Simulation summary

crystal	system	theory	remark	energy change from the stoichiometric interface (relative to N2 at 0 K, uncorrected) [eV per N removed]
a shorted capacitor of wurtzite AlN (0001) between Ru(0001) electrodes	8 cation planes thick, hcp Ru strained to fit the film, abrupt single-domain model, with 1/3 N removed for each outermost cation at its top interface, polarized toward the top interface	r2SCAN+rVV10	not checked against measurements; includes any change in the interface's reconstruction	3.45